{"compound": "amorphous HfO₂ with a surface fluorine density of 6.7 nm⁻²", "system": "Xe atom (no bond to the surface) of reacted XeF2 (split into Xe (with no bond to the surface) and 2 × F (on Hf)), 0.84 nm⁻² coverage", "method": "PBEsol ΔSCF on r2SCAN+rVV10 geometries", "remark": "not checked against measurements; one small patch, and a learned potential made the glass; the surface is metastable, as it has a lower form; other products may be lower", "EB(Xe 3d5/2) − EB(Xe 3d5/2 of Xe bonded to 2 F in gas-phase XeF₂) [eV]": -4.35}
{"compound": "bare Si0.5Ge0.5(100), with buckled dimers (p(2×2))", "system": "Xe atom (no bond to the surface) of reacted XeF2 (split into Xe (with no bond to the surface) and 2 × F (on Si)), coverage 0.82 per nm²", "method": "HSE06 ΔSCF on r2SCAN+rVV10 geometries", "remark": "not checked against measurements; one random arrangement of the alloy; other products may be lower", "EB(Xe 3d5/2) − EB(Xe 3d5/2 of Xe bonded to 2 F in gas-phase XeF₂) [eV]": -4.57}